According to BLYP, SrLaCa2Au4Ga4 (C2/m, no. 12) (remark: doubtful: it includes the strain energy of another functional's geometry) has a formation energy of -0.72 eV per atom.
According to PET-MAD-S 1.6 (machine-learned potential), Zr2AuZn (P4/mmm, no. 123) has a formation energy of -0.41 eV per atom.
According to HSE06, potassium carbodiimide (C2/m, no. 12) has a formation energy of -0.47 eV per atom.
According to r2SCAN, Ti2GeN (R-3m, no. 166) has a formation energy of -1.22 eV per atom.
According to MACE-MPA-0 (machine-learned potential), Ti2Ni3Cu3 (R32) has a formation energy of -0.25 eV per atom.
At the OFR2 level, chromium tetraboride (Pnnm, no. 58) shows a formation energy of -0.30 eV per atom.
At the r2SCAN level, BaBi2Al2O7 (R32, no. 155) shows a formation energy of -2.43 eV per atom.
According to r2SCAN, Ta3Ru4Al (R-3m, no. 166) has a formation energy of -0.57 eV per atom.
According to r²SCAN+SOC, Sc2RhGeSi (C2/m, no. 12) (remark: doubtful: it includes the strain energy of another functional's geometry) has a formation energy of -1.07 eV per atom.
According to r2SCAN, GaSeS (P1) has a formation energy of -0.56 eV per atom.
At the PET-OMat-S (machine-learned potential) level, TiRhCu (Cmcm, no. 63) shows a formation energy of -0.45 eV per atom.
At the r2SCAN level, Ca2AgAu3Si2S8 (P2, no. 3) shows a formation energy of -0.91 eV per atom.
At the LDA level, AgInSTe (Cc, no. 9) (remark: doubtful: it includes the strain energy of another functional's geometry) shows a formation energy of -0.30 eV per atom.
According to SevenNet-0 (machine-learned potential), orthorhombic SrNbO3 has a formation energy of -2.80 eV per atom.
According to PBEsol, Ag4CuIn3 (P3m1) has a formation energy of 0.06 eV per atom.
According to MS-B86bl, CsKSiH6 (F-43m) (remark: doubtful: it includes the strain energy of another functional's geometry) has a formation energy of -0.17 eV per atom.
At the optB88-vdW level, LaYCu2S2Te2 (Pc, no. 7) (remark: doubtful: it includes the strain energy of another functional's geometry) shows a formation energy of -1.34 eV per atom.
At the PBEsol level, ScZr4Co5 (P4/mmm) shows a formation energy of -0.32 eV per atom.
According to r2SCAN, Sr4SnP (P4/mmm, no. 123) has a formation energy of -0.85 eV per atom.
According to PBEsol, WInO4 (I41/a, no. 88) has a formation energy of -1.89 eV per atom.
At the r2SCAN level, Zr4CN3 (P4/mmm, no. 123) shows a formation energy of -1.75 eV per atom.
According to r²SCAN+D3(BJ), CdHgZn6Te3Se5 (Cm, no. 8) (remark: doubtful: it includes the strain energy of another functional's geometry) has a formation energy of -0.59 eV per atom.
According to SevenNet-0 (machine-learned potential), SrMgPdSi2 (I-4m2) has a formation energy of -0.57 eV per atom.
At the r2SCAN level, FrCrSe2 (R-3m, no. 166) shows a formation energy of -1.01 eV per atom.